Computed values

a free-standing (-111) film of 6 cation layers cut from monoclinic (P21/c) ZrO2, bare, doped with 1 Ce for Zr per 44 Å² cell, dopants in the second cation layer by r²SCAN+rVV10 (remark: this method missed its lab check) → segregation energy from the film's middle (negative if favorable) -0.030 eV per Ce